Computed values

phonons alone in r2SCAN, at 300 K predicts that LiPt2Ag2 [R-3m] has a mean free path of electrons at 300 K in r2SCAN of 27.0 nm.